DFT results

[r²SCAN] O₁₆V₁₃ (space group #5), element: Li: mean binding energy of Li in the voids = 1.58 eV, mean voltage on filling with Li = 1.58 V, swelling on filling with Li = 1.0 %, Li atoms taken up per formula unit = 1, energy above rivals once filled with Li = 39 meV per atom
[r²SCAN] zeta-vanadium pentoxide, element: Li: mean binding energy of Li in the voids = 3.81 eV, mean voltage on filling with Li = 3.81 V, swelling on filling with Li = -1.0 %, Li atoms taken up per formula unit = 0.33, energy above rivals once filled with Li = 8 meV per atom
[r²SCAN] niobium dioxide (space group #88), element: Li: mean binding energy of Li in the voids = 0.87 eV, mean voltage on filling with Li = 0.87 V, swelling on filling with Li = 2.8 %, Li atoms taken up per formula unit = 0.25, energy above rivals once filled with Li = 91 meV per atom
[r²SCAN] O₈V₄Y (space group #14), element: Li: mean binding energy of Li in the voids = 1.72 eV, mean voltage on filling with Li = 1.72 V, swelling on filling with Li = 2.2 %, energy above rivals once filled with Li = 18 meV per atom, largest strain on filling it with Li = 1.2 %
[r²SCAN] O₈ScV₆ (space group #121), element: Li: mean binding energy of Li in the voids = 1.95 eV, mean voltage on filling with Li = 1.95 V, swelling on filling with Li = 1.7 %, energy above rivals once filled with Li = 50 meV per atom, largest strain on filling it with Li = 0.80 %
[r²SCAN] O₆V₅ (space group #12), element: Li: mean binding energy of Li in the voids = 1.23 eV, mean voltage on filling with Li = 1.23 V, swelling on filling with Li = 3.1 %, energy above rivals once filled with Li = 16 meV per atom, largest strain on filling it with Li = 2.1 %